We ran ωB97M(2)//PBE0-D3(BJ) on the gas-phase reaction W(NEt2)6 + H2O → W(NEt2)5(OH) + HNEt2 (remark: not checked against measurements) and found that its enthalpy of reaction at 298 K is -67.6 kJ/mol.